Simulation summary

According to AM05, YHfIr2Al (I-4m2) has a volume of 19 Å³/atom.